Simulation summary

Au3Sn2Ge2 (C2/m); rev-vdW-DF2 (remark: doubtful: it includes the strain energy of another functional's geometry); ΔHf: 0.03 eV/atom
Sn3Ge3SeS3Te2 (Cm); PET-OMat-S (machine-learned potential); ΔHf: -0.27 eV/atom
Ca3LaY4C16 (I4mm); PBEsol; ΔHf: -0.09 eV/atom
SnZnS2 (P6_3mc); vdW-DF-cx; ΔHf: -0.72 eV/atom
ordered Mo0.5W0.5Se3 (Amm2); BEEF-vdW; ΔHf: 0.03 eV/atom
Y3Pd2Ga3Ge (P-62m); SCAN+rVV10 (remark: doubtful: it includes the strain energy of another functional's geometry); ΔHf: -0.90 eV/atom
Bi2Sb2Ga2Te9 (C2/m); PET-OMat-S (machine-learned potential) (remark: doubtful: it includes the strain energy of another functional's geometry); ΔHf: -0.16 eV/atom
ordered Hg0.5Zn0.5S0.25Te0.75 (Cm); r²SCAN+D4; ΔHf: -0.38 eV/atom
TlAlPo2 (I4/mcm); r2SCAN; ΔHf: -0.37 eV/atom
TaWGe (P-62m); r²SCAN-L; ΔHf: -0.09 eV/atom
NpOS (P4/nmm); r2SCAN (remark: doubtful: it includes the strain energy of another functional's geometry); ΔHf: -2.80 eV/atom
MgAg2SnTe3Se (Cm); HSE06; ΔHf: -0.47 eV/atom
Ca3Ni2Ga4 (C2/m); HSE06 (remark: doubtful: it includes the strain energy of another functional's geometry); ΔHf: -0.43 eV/atom
Sc4Ru3Si (P4/mmm); PBEsol; ΔHf: -0.61 eV/atom
Pt3TeSe4S (Cm); rev-vdW-DF2; ΔHf: -0.38 eV/atom
Hf6Rh8NiPt (I4/mmm); r2SCAN; ΔHf: -0.85 eV/atom